Simulation summary

Calculations on BN (110) [F-43m] with a Ti2O (0001) [P-3m1] overlayer with r2SCAN+rVV10 yield a closest atomic contact across the interface of 1.95 Å and an interface dipole Δ of -0.698 eV.
With r2SCAN+rVV10, we obtain for SnO2 (110) [P4_2/mnm] with a Co2Si (101) [Pnma] overlayer a closest atomic contact across the interface of 1.81 Å and an interface dipole Δ of -1.20 eV.
Calculations on scandium phosphide (Sc3P) (space group Cmcm, orthorhombic) with r2SCAN meta-GGA yield a cell volume per atom of 20.5 Å3/atom.
Calculations on TlInTeO6 (space group P321, trigonal) (carriers: electrons) with HSE06 with spin-orbit coupling where it matters, at 300 K yield an electron density-of-states effective mass (HSE06) of 0.21 mₑ.